Formula & Symmetry & Method & Result \\
\hline
PuTl$_{2}$Te$_{2}$O$_{8}$ & P$\bar{1}$ & r2SCAN+rVV10 & nearest neighbours (Pu–O) 1.78 Å; nearest neighbours (Te–O) 1.86 Å; nearest neighbours (Tl–O) 2.49 Å \\
Mn$_{2}$Rb$_{3}$H$_{9}$ & R$\bar{3}$c & DFT-r2SCAN & nearest neighbours (Mn–H) 1.71 Å; nearest neighbours (Rb–H) 2.90 Å \\
Zr$_{4}$ScTe$_{8}$ & R$\bar{3}$m & r2SCAN+rVV10 & nearest neighbours (Sc–Te) 2.87 Å; nearest neighbours (Zr–Te) 2.88 Å \\
ZnIr$_{2}$Mg$_{6}$ & P4$_{2}$/mnm & DFT-r2SCAN & nearest neighbours (Mg–Zn) 2.67 Å; nearest neighbours (Mg–Ir) 2.78 Å \\
ZnIr$_{2}$Ge & P4/mmm & DFT-r2SCAN & nearest neighbours (Ir–Ge) 2.62 Å; nearest neighbours (Ir–Zn) 2.62 Å \\
Co5Cr3O16 & Cm & r2SCAN+U & nearest neighbours (Cr–O) 1.78 Å; nearest neighbours (Co–O) 1.84 Å \\
Cs2K2ZnSb2 & R-3m & r2SCAN+rVV10 & nearest neighbours (Zn–Sb) 2.46 Å; nearest neighbours (K–Sb) 3.69 Å; nearest neighbours (Cs–Sb) 3.82 Å \\
PtRbCsS$_{2}$ & Imm2 & r2SCAN+rVV10 & nearest neighbours (Pt–S) 2.38 Å; nearest neighbours (Cs–S) 3.42 Å; nearest neighbours (Rb–S) 3.44 Å \\
Y3MnCo8 & R3m & DFT-r2SCAN & nearest neighbours (Co–Co) 2.40 Å; nearest neighbours (Y–Co) 2.80 Å; nearest neighbours (Mn–Co) 2.86 Å \\
C$_{4}$H$_{5}$CoN$_{9}$ & P2$_{1}$/c & r2SCAN+rVV10 & nearest neighbours (N–H) 1.01 Å; nearest neighbours (C–H) 1.08 Å; nearest neighbours (N–N) 1.15 Å; nearest neighbours (C–N) 1.32 Å; nearest neighbours (Co–N) 2.06 Å \\
C$_{4}$H$_{4}$N$_{2}$ & Pna2$_{1}$ & r2SCAN+rVV10 & nearest neighbours (C–H) 1.08 Å; nearest neighbours (C–N) 1.33 Å \\
TlRb$_{5}$I$_{6}$ & C2/m & r2SCAN+rVV10 & nearest neighbours (Tl–I) 3.55 Å; nearest neighbours (Rb–I) 3.62 Å \\
AmHgFrSe$_{3}$ & Cmcm & r2SCAN+rVV10 & nearest neighbours (Hg–Se) 2.61 Å; nearest neighbours (Am–Se) 2.95 Å; nearest neighbours (Fr–Se) 3.65 Å \\
Mg4Ni5Sn6 & R3m & DFT-r2SCAN & nearest neighbours (Ni–Sn) 2.57 Å; nearest neighbours (Mg–Ni) 2.59 Å \\
Ga2CrPuO8 & Cmmm & DFT-r2SCAN & nearest neighbours (Cr–O) 1.88 Å; nearest neighbours (Ga–O) 1.97 Å; nearest neighbours (Pu–O) 2.03 Å \\
CuGdBaSeS$_{2}$ & Cmcm & r2SCAN+rVV10 & nearest neighbours (Cu–S) 2.32 Å; nearest neighbours (Cu–Se) 2.50 Å; nearest neighbours (Gd–S) 2.79 Å; nearest neighbours (Ba–Se) 3.21 Å \\
MgFe$_{2}$P$_{2}$O$_{8}$ & P1 & r2SCAN+U & nearest neighbours (P–O) 1.52 Å; nearest neighbours (Fe–O) 1.97 Å; nearest neighbours (Mg–O) 1.99 Å \\
Cd$_{2}$Cs$_{2}$Te$_{2}$Se & C2/m & r2SCAN+rVV10 & nearest neighbours (Cd–Se) 2.59 Å; nearest neighbours (Cd–Te) 2.87 Å; nearest neighbours (Cs–Se) 3.50 Å \\
Cu3O2(AsF6) & C2/m & r2SCAN+U+rVV10 & nearest neighbours (As–F) 1.74 Å; nearest neighbours (Cu–O) 1.80 Å \\
In$_{8}$Mg$_{3}$Sr$_{3}$ & Immm & DFT-r2SCAN & nearest neighbours (In–In) 2.93 Å; nearest neighbours (Mg–In) 2.99 Å; nearest neighbours (Sr–In) 3.49 Å \\
C$_{12}$H$_{28}$N$_{6}$NiO$_{6}$ & P$\bar{1}$ & r2SCAN+rVV10 & nearest neighbours (N–H) 1.01 Å; nearest neighbours (H–C) 1.09 Å; nearest neighbours (N–O) 1.24 Å; nearest neighbours (C–O) 1.42 Å; nearest neighbours (N–C) 1.47 Å; nearest neighbours (N–Ni) 2.05 Å \\
Heusler LuPd2In & Fm-3m & DFT-r2SCAN & nearest neighbours (Lu–Pd) 2.89 Å; nearest neighbours (Pd–In) 2.89 Å \\
ZnTi$_{3}$CN & P$\bar{3}$m1 & DFT-r2SCAN & nearest neighbours (Ti–N) 2.04 Å; nearest neighbours (Ti–C) 2.06 Å; nearest neighbours (Ti–Zn) 2.82 Å \\
Cu$_{2}$LaSr & R3m & r2SCAN+rVV10 & nearest neighbours (Cu–Cu) 2.45 Å; nearest neighbours (La–Cu) 3.03 Å; nearest neighbours (Sr–Cu) 3.22 Å \\
NbFrF$_{6}$ & P4$_{2}$/mcm & DFT-r2SCAN & nearest neighbours (Nb–F) 1.90 Å; nearest neighbours (Fr–F) 3.03 Å \\
NiCo$_{7}$ & Fm$\bar{3}$m & DFT-r2SCAN & nearest neighbours (Co–Co) 2.48 Å; nearest neighbours (Co–Ni) 2.48 Å \\
Sc$_{3}$Se & Pnma & DFT-r2SCAN & nearest neighbours (Sc–Se) 2.71 Å \\
CrCoN$_{2}$ & I$\bar{4}$2d & DFT-r2SCAN & nearest neighbours (Cr–N) 1.84 Å; nearest neighbours (Co–N) 1.94 Å \\
Bi$_{4}$Pd$_{8}$S & Pmm2 & DFT-r2SCAN & nearest neighbours (Pd–S) 2.38 Å; nearest neighbours (Pd–Bi) 2.78 Å; nearest neighbours (Pd–Pd) 2.86 Å \\
VTiGe & I4/mmm & DFT-r2SCAN & nearest neighbours (V–V) 2.54 Å; nearest neighbours (Ti–Ge) 2.61 Å \\
Mn$_{2}$DyO$_{5}$ & Pbam & r2SCAN+U & nearest neighbours (Mn–O) 1.86 Å; nearest neighbours (Dy–O) 2.32 Å \\
CaPd2Au4 & I4/mmm & DFT-r2SCAN & nearest neighbours (Pd–Pd) 2.70 Å; nearest neighbours (Au–Au) 2.78 Å; nearest neighbours (Ca–Au) 2.93 Å \\